Simulation summary

According to HISS, tetragonal YGa₆(1 0 1) (P4/nbm) (11.6 Å film) has a calculated band gap of 0.0 eV.
At the r2SCAN+SOC level, neutral interstitial Li in trigonal MgCd₂Te₃ (P3m1) (36-atom cell, from the pure elements) (remark: doubtful: it includes the strain energy of another functional's geometry) shows a formation energy of 0.5 eV.
According to HSE06, Sn substituting for Nb (site 2 of 5) in TiNb5Al2C4 (P3m1) (1 in 20) has a substitution energy of 4.5 eV.
At the HSE06 level, tetragonal Ir₃Ge(1 0 1) (I4/mcm) (6.6 Å film) (remark: doubtful: it includes the strain energy of another functional's geometry) shows a surface energy of 2.2 J/m².
At the N12 level, tetragonal CuInSn(1 0 0) (P4/nmm) (9.0 Å film) (remark: doubtful) shows a density of states within about 0.2 eV of the Fermi level of 0.346 states/eV per atom.
At the r2SCAN level, tetragonal TaNi(0 0 1) (P4/nmm) (11.5 Å film) shows a mean distance to the nearest neighbour of 2.533 Å, a distance between the film's outermost nuclei of 9.523 Å and a shortest distance between two atoms of 2.510 Å.
At the LDA level, trigonal Mg₂Ti₄CN(11-20) (P-3m1) (7.6 Å film) shows a work function of 3.4 eV.
At the DSH level, a neutral O vacancy (3-fold site) in SrCO3 (Imm2) (30-atom cell) shows a calculated widest gap near the Fermi level of 6.972 eV and a calculated gap between filled and empty levels of 6.972 eV.
According to evGW@r2SCAN, a Li dopant on an Ag site in orthorhombic Ag₂CdSnS₄ (Pmn2₁) (1 in 8) has a calculated widest gap near the Fermi level of 1.396 eV and a calculated gap between filled and empty levels of 1.396 eV.
At the PBEsol level, rhombohedral Lu₈O₈H₅F₃ (R3m) shows an electron effective mass of 1.87 electron masses.
According to r2SCAN+rVV10, FeIr3 (Pm-3m) has a density of states within about 0.4 eV of the Fermi level of 0.861 states/eV per atom, a spin polarisation near the Fermi level of 23.75 % and a largest spin moment on one atom of 3.276 μB.
According to r2SCAN+D3(BJ), monoclinic Ga₂Al₂TeSeS₂ (Pm) has a volume of 25 Å³ per atom.